Simulation summary

formula, system, theory, remark, result
germanium, "Si-S pair (SiGe–SGe), expt. lattice, Q = +1, spin state S = 1/2, point symmetry ≈ Cs", DFT-HSE06, -, net spin on all the Ge atoms 0.88 electrons; net spin on all the S atoms 0.11 electrons; net spin on all the Si atoms 0.01 electrons
hexagonal germanium dioxide, "H-vacancy pair (H_{i}–Va_{Ge}), charge state 0, total spin 1/2, approximate point group C1", PBEsol on HSE06 geometries, -, net spin on all the Ge atoms -0.01 electrons; net spin on all the H atoms 0.00 electrons; net spin on all the O atoms 1.01 electrons
cubic yttrium oxide, "vacancy-Ge pair (VO–GeY), defect charge 0, S = 1/2, Y position (6 × O, d_avg = 2.28 Å), ~C1 point symmetry", r2SCAN on HSE06 geometries, this charge is never the stable one, net spin on all the Ge atoms 0.38 electrons; net spin on all the O atoms 0.29 electrons; net spin on all the Y atoms 0.32 electrons
zinc blende SiGe, "Se substitutional on Si (SeSi), atomically ordered alloy, net charge +1, electron spin 1/2, point symmetry close to -43m", PBEsol on HSE06 geometries, -, net spin on all the Ge atoms 0.66 electrons; net spin on all the Se atoms 0.05 electrons; net spin on all the Si atoms 0.29 electrons